Simulation summary

r2SCAN+rVV10 run on MnSe2 (space group Cmce) finished: unscreened plasma energy of free electrons = 2.02 eV, least unscreened plasma energy over polarisations = 1.85 eV, lowest plasmon = 6.02 eV, sunlight absorbed by an opaque piece = 55 %, daylight through a 10 nm film = 33 %, width of hyperbolic range = 0.00 eV
r2SCAN run on Mg₆In₁₂Ga (space group No. 148) finished: states at the Fermi level per eV per atom of its element (In 5s) = 0.13, states at the Fermi level per eV per atom of its element (In 5p) = 0.40, states at the Fermi level per eV per atom of its element (Ga 4s) = 0.12, states at the Fermi level per eV per atom of its element (Ga 4p) = 0.34